rhombohedral La$_4$Ga$_3$ [No. 148] by GGA-PBEsol => density of states within about 0.4 eV of the Fermi energy 1.005 states/eV per atom, isotropic shear modulus μ (Hill approximation) 11.50 GPa, Young's modulus E in the Hill approximation 31.98 GPa, elastic tensor component C$_{11}$ 78.10 GPa, elastic tensor component C$_{12}$ 34.83 GPa, elastic tensor component C$_{13}$ 35.61 GPa
monoclinic Li$_9$Zn$_2$ [No. 12] by vdW-DF-cx => density of states within about 0.4 eV of the Fermi energy 0.400 states/eV per atom
rhombohedral Cu$_4$Co$_8$Sn$_3$Si [No. 166] by vdW-DF2 (remark: doubtful: the average over energy may be far from the value at the Fermi level itself, and can even change the other way) => density of states within about 0.4 eV of the Fermi energy 0.993 states/eV per atom
W4ReMo3Sn4 [Amm2] by HSE => density of states within about 0.4 eV of the Fermi energy 0.312 states/eV per atom
monoclinic Nb$_{10}$W [No. 12] by GGA-PBEsol => density of states within about 0.4 eV of the Fermi energy 1.289 states/eV per atom
trigonal Ti$_3$Ru$_4$Ir$_2$Al$_3$ [No. 164] by TM (remark: doubtful: the average over energy may be far from the value at the Fermi level itself, and can even change the other way) => density of states within about 0.4 eV of the Fermi energy 0.504 states/eV per atom
orthorhombic Ge$_2$C [No. 20] by r²SCAN => density of states within about 0.4 eV of the Fermi energy 0.055 states/eV per atom, isotropic shear modulus μ (Hill approximation) 93.84 GPa, Young's modulus E in the Hill approximation 220.5 GPa, Hill-averaged Poisson ratio 0.175, polycrystalline P-wave velocity 6.261 km s⁻¹, polycrystalline transverse sound velocity 3.929 km s⁻¹
monoclinic Y$_4$AsSb$_2$Se [No. 10] by v2-sregTM => density of states within about 0.4 eV of the Fermi energy 0.266 states/eV per atom
tetragonal W [No. 139] by DFT-LDA => density of states within about 0.4 eV of the Fermi energy 0.784 states/eV per atom
orthorhombic V$_2$TiWS$_8$ [No. 25] by HSE06+D3(BJ) => density of states within about 0.4 eV of the Fermi energy 0.137 states/eV per atom, spin polarization near the Fermi level 24.78 %, max. atomic spin moment m$_s$ 0.914 Bohr magnetons
rhombohedral Pd$_8$Ga$_6$SnGe [No. 146], +1% biaxial strain in (0001), no Poisson relaxation by GGA-PBEsol => density of states within about 0.4 eV of the Fermi energy 0.220 states/eV per atom, strain energy 2.852 meV/atom, mean in-plane stress (negative in compression) 3.065 GPa
monoclinic NbWRu2Ni4Si10 [C2] by OFR2 => density of states within about 0.4 eV of the Fermi energy 0.275 states/eV per atom
hexagonal Hf$_6$GeAs$_2$ [No. 189], P-62m-ordered, unlike-pair fraction 42% by MVS => density of states within about 0.4 eV of the Fermi energy 0.373 states/eV per atom
rhombohedral Zr$_8$SiC$_3$ [No. 166] by MGGAC => density of states within about 0.4 eV of the Fermi energy 0.475 states/eV per atom
tetragonal Ti$_2$NbMo$_5$ [No. 139] by r²SCAN => density of states within about 0.4 eV of the Fermi energy 0.987 states/eV per atom
cubic MoP$_2$ [No. 205] by HSE => density of states within about 0.4 eV of the Fermi energy 0.513 states/eV per atom, spin polarization near the Fermi level 39.33 %, max. atomic spin moment m$_s$ 2.095 Bohr magnetons
HfTi2VO8 [C222], +0.8% biaxial strain in the (100) plane by GGA-PBEsol => density of states within about 0.4 eV of the Fermi energy 0.328 states/eV per atom, spin polarization near the Fermi level 86.88 %, max. atomic spin moment m$_s$ 0.884 Bohr magnetons, strain energy 0.821 meV/atom, mean in-plane stress (negative in compression) 1.602 GPa
trigonal Pb$_3$Nb$_2$HfO$_9$ [No. 164] by r2SCAN+rVV10 => density of states within about 0.4 eV of the Fermi energy 0.337 states/eV per atom
orthorhombic Ni$_7$AgIn$_4$ [No. 44], P = 2.5 GPa by GGA-PBEsol => density of states within about 0.4 eV of the Fermi energy 0.688 states/eV per atom
orthorhombic GeIn$_2$S$_2$Te$_2$ [No. 25], P = 0.5 GPa by r2SCAN+D3(BJ) => density of states within about 0.4 eV of the Fermi energy 0.256 states/eV per atom
TaBi2 [Pnma] by DFT-LDA => density of states within about 0.4 eV of the Fermi energy 0.733 states/eV per atom
rhombohedral Ta$_3$FeCo$_7$Sn [No. 160], P = 12 GPa by optB88-vdW+SOC => density of states within about 0.4 eV of the Fermi energy 1.260 states/eV per atom, max. atomic spin moment m$_s$ 1.165 Bohr magnetons, magnitude of the largest atomic orbital magnetic moment 0.095 Bohr magnetons
monoclinic Pt$_{10}$CuNi [No. 10] by r²SCAN (remark: doubtful) => density of states within about 0.4 eV of the Fermi energy 0.907 states/eV per atom, max. atomic spin moment m$_s$ 1.221 Bohr magnetons
monoclinic HfTi$_2$Zn$_2$Al$_2$ [No. 12], (001) biaxial strain, ε = +2.25% by GGA-PBEsol => density of states within about 0.4 eV of the Fermi energy 0.767 states/eV per atom, strain energy 10.64 meV/atom, mean in-plane stress (negative in compression) 4.663 GPa